Calculated properties

With rev-vdW-DF2, we obtain for a sheet of Hf3 S3 Se2 Te1 in Cm (number of layers: 1) a ΔEf of -1.36 eV atom⁻¹.

Calculations on Ag1 Zn1 Zr4 in P4/mmm with BEEF-vdW (remark: doubtful: it includes the strain energy of another functional's geometry) yield a ΔEf of -0.13 eV atom⁻¹.

Calculations on FeCoPt in I4mm with MACE-MPA-0 (machine-learned potential) yield a ΔEf of -0.09 eV atom⁻¹.

Calculations on Ba2ScBiO2Te3 in Cm with SevenNet-0 (machine-learned potential) yield a ΔEf of -1.78 eV atom⁻¹.

With DFT (PBEsol), we obtain for Cl6 Tl2 V1 in Fm-3m a ΔEf of -1.15 eV atom⁻¹.

With hybrid DFT (HSE06), we obtain for N7 Nb1 Ti2 Zr4 in R-3m a ΔEf of -1.69 eV atom⁻¹.

Calculations on H5 La2 in I41/amd with DFT (r2SCAN) (remark: doubtful: it includes the strain energy of another functional's geometry) yield a ΔEf of -0.72 eV atom⁻¹.

With hybrid DFT (HSE06), we obtain for Ba2 In2 P4 Sr1 in C2/m a ΔEf of -0.91 eV atom⁻¹.

Calculations on As2 In3 P1 in Pm with DFT-LDA (remark: doubtful: it includes the strain energy of another functional's geometry) yield a ΔEf of -0.20 eV atom⁻¹.

With MACE-MPA-0 (machine-learned potential), we obtain for Ba5 Se4 Te1 in Immm a ΔEf of -1.99 eV atom⁻¹.

Calculations on Bi3 S2 Sb3 Se4 Te3 in P1 with DFT (r2SCAN) (remark: doubtful: it includes the strain energy of another functional's geometry) yield a ΔEf of -0.25 eV atom⁻¹.

Calculations on Al9 Co1 Ni5 in R3 with DFT (PBEsol) yield a ΔEf of -0.60 eV atom⁻¹.

Calculations on S8 Sr1 W6 in R-3 with DFT (PBEsol) yield a ΔEf of -0.79 eV atom⁻¹.

With PET-MAD-S 1.6 (machine-learned potential), we obtain for As1 Na4 P1 Rb2 in Pmm2 a ΔEf of -0.45 eV atom⁻¹.

Calculations on C8 La1 in P6/mmm with DFT (PBEsol) yield a ΔEf of -0.11 eV atom⁻¹.

With hybrid DFT (HSE06), we obtain for Co2NiCu in I-4m2 (remark: doubtful: it includes the strain energy of another functional's geometry) a ΔEf of -0.01 eV atom⁻¹.

Calculations on Al1 Cu1 Ni1 Zr1 in P-6m2 with optPBE-vdW (remark: doubtful: it includes the strain energy of another functional's geometry) yield a ΔEf of -0.49 eV atom⁻¹.

Calculations on Cd2 S1 Se5 Te2 Zn6 in Cm with hybrid DFT (HSE06) yield a ΔEf of -0.75 eV atom⁻¹.

With r²SCAN+SOC, we obtain for C1 N3 Nb4 Ru4 in I4mm a ΔEf of -0.61 eV atom⁻¹.

With DFT-LDA, we obtain for TaTiMoPt in I4/mmm (remark: doubtful: it includes the strain energy of another functional's geometry) a ΔEf of -0.50 eV atom⁻¹.

With r²SCAN+D3(BJ)-ATM, we obtain for Ag4 Pd5 Zn1 in P4/mmm (remark: doubtful: it includes the strain energy of another functional's geometry) a ΔEf of -0.19 eV atom⁻¹.

With DFT (r2SCAN), we obtain for Co1 Cu6 Ni1 in P3m1 a ΔEf of 0.05 eV atom⁻¹.

Calculations on Ca1 Ir1 La2 in R-3m with BEEF-vdW (remark: doubtful: it includes the strain energy of another functional's geometry) yield a ΔEf of -0.40 eV atom⁻¹.

Calculations on Mo4 Ta1 W2 in I4mm with PET-MAD-S 1.6 (machine-learned potential) yield a ΔEf of -0.05 eV atom⁻¹.